[DFT (r2SCAN)] one fluorine atom introduced into the amorphous TiN structure, energetically most favourable site in one cell, with titanium neighbours 2.07, 2.14 and 2.57 Å away, ZPVE omitted (remark: not checked against measurements; a cell of the glass isn't fully settled; a most stable site has a host atom moved to another place, and a lower one may have been missed; a learned potential made the glass): dissolution energy per atom from gaseous F2 at the most stable site = -4.92 eV